DFT results

Within r2SCAN+rVV10, the ligand transfer F* + Si(CH3)3(NMe2) → NMe2* + SiF(CH3)3, which hands NMe2 to a top Hf atom (originally bonded to 5 F and 1 O) on F-covered amorphous HfO2 (6.7 F atoms/nm²) (1.19 nm² surface cell) (remark: one patch of a glass that a learned potential made; the product has a lower form; the surface is metastable, as it has a lower form) is found to have a length of the new N-Hf bond in the product of 2.01 Å.